{"formula": "Sr3ZnCuO5", "sg": "Imm2", "xc": "hybrid DFT (HSE06)", "remark": "doubtful: the cell and its end members may not have kept one structure", "ΔH_mix relative to Sr3Cu2O5 (Immm) and Sr3Zn2O5 (Immm) [meV per atom]": -8.377}